DFT results

crystal & case & functional & remark & isotropic hyperfine constant a of ⁵⁵Mn [MHz] & uniaxial hyperfine parameter b of manganese-55 (defined by A∥ = a + 2b) [MHz] \\
\hline
hexagonal gallium(III) nitride & (Mn_Ga–F_i) defect complex, charge -1, spin 2, about Cs symmetry, nucleus: Mn with 1 F at 1.82 Å and 4 N at 1.95 to 2.08 Å, part of the defect and with the most spin & DD-PBE0 on HSE06 geometries & transition-metal guests' couplings missed their lab check; the orbital term is left out, and may be large & -100 & -30.6 \\